According to r2SCAN meta-GGA, Ba3Ca2Au3 (space group Cmcm) has a nearest-neighbour bond length d(Ca–Au) of 3.04 Å and a nearest-neighbour bond length d(Ba–Au) of 3.37 Å.

According to r2SCAN meta-GGA, CuPd8Pt2 (space group C2/m) has a nearest-neighbour bond length d(Pd–Cu) of 2.70 Å, a Pd–Pd nearest-neighbor distance of 2.70 Å and a Pt–Pt nearest-neighbor distance of 2.75 Å.

At the r2SCAN meta-GGA level, Al2Hf (space group I41/amd) shows a nearest-neighbour bond length d(Hf–Al) of 2.81 Å and an Al–Al nearest-neighbor distance of 2.83 Å.

At the r2SCAN meta-GGA level, Pd5Pt7 (space group C2/m) shows a nearest-neighbour bond length d(Pd–Pt) of 2.75 Å, a Pd–Pd nearest-neighbor distance of 2.76 Å and a Pt–Pt nearest-neighbor distance of 2.76 Å.

At the r2SCAN meta-GGA level, Ga6Ti3V2 (space group Pmmn) shows a Ga–Ga nearest-neighbor distance of 2.54 Å, a nearest-neighbour bond length d(V–Ga) of 2.56 Å and a nearest-neighbour bond length d(Ti–Ga) of 2.63 Å.

At the r2SCAN+U+rVV10 level, Br6CuU (space group C2) shows a nearest-neighbour bond length d(Cu–Br) of 2.45 Å and a nearest-neighbour bond length d(U–Br) of 2.65 Å.

According to r2SCAN meta-GGA, LaAu2O4 (space group C2/c) has a nearest-neighbour bond length d(Au–O) of 2.01 Å and a nearest-neighbour bond length d(La–O) of 2.52 Å.

At the r2SCAN meta-GGA level, InIr2La2 (space group Immm) shows an Ir–Ir nearest-neighbor distance of 2.69 Å, a nearest-neighbour bond length d(Ir–In) of 2.79 Å and a nearest-neighbour bond length d(La–Ir) of 3.11 Å.

At the r2SCAN meta-GGA level, AuNpO6Rb2 (space group I4/mmm) shows a nearest-neighbour bond length d(Np–O) of 1.85 Å, a nearest-neighbour bond length d(Au–O) of 1.98 Å and a nearest-neighbour bond length d(Rb–O) of 2.95 Å.

At the r2SCAN+U level, Ag7F12Ni (space group R-3) shows a nearest-neighbour bond length d(Ni–F) of 2.01 Å and a nearest-neighbour bond length d(Ag–F) of 2.18 Å.

According to r2SCAN meta-GGA, AuCa3Sn3 (space group C2/m) has a nearest-neighbour bond length d(Au–Sn) of 2.75 Å, a Sn–Sn nearest-neighbor distance of 2.89 Å, a nearest-neighbour bond length d(Ca–Sn) of 3.21 Å and a nearest-neighbour bond length d(Ca–Au) of 3.27 Å.

At the r2SCAN meta-GGA level, BiIn6Sn (space group P4/mmm) shows an In–In nearest-neighbor distance of 3.18 Å, a nearest-neighbour bond length d(In–Bi) of 3.21 Å and a nearest-neighbour bond length d(In–Sn) of 3.21 Å.